Computed values

When Hg2ZnO2(SeO4) (P-1) is calculated with r2SCAN, the principal EFG component V_zz at the Zn site is -2.42 ×10²¹ V/m², the EFG asymmetry parameter η at the Zn site is 0.83, the abs(C_Q) for Zn is 7.14 MHz, the highest-frequency Zn NQR line is 1.94 MHz, the principal EFG component V_zz at the Se site is -2.87 ×10²¹ V/m² and the EFG asymmetry parameter η at the Se site is 0.22.